Calculated properties

alpha-alumina, interstitial Rh atom, charge +2, spin 1/2, about Ci symmetry, nucleus: Al with 6 O at 1.80 to 2.10 Å, 2.86 Å from the atom with the most spin, mean of 2 alike by PBEsol on HSE06 geometries => ²⁷Al quadrupolar coupling constant 2.63 MHz, Voronoi spin population of the atom -0.001 electrons